Computed values

Task: estimate the DFT-PBEsol result for Ba1 Mg2 S2 Se1 in Immm (ε_[001] = -3%, uniaxial).
Answer: lowest ω<sub>opt</sub>(Γ) (< 0 if imaginary) 46.35 cm^-1, relative permittivity ε<sub>r</sub> (electronic contribution, averaged over directions) 5.551 and directionally averaged long-wavelength refractive index 2.356

Task: estimate the DFT-PBEsol result for Rb2Cu2SSe in Amm2.
Answer: average volume per atom 30.7 A^3/atom